formula  space group  functional  density of states within about 0.2 eV of the Fermi level [states/eV per atom]
RhPt2Zn3  P4/mmm  LDA  0.225